We ran WC on ScInN2 (P3m1, #156) and found that its electron effective mass is 0.20 m_0.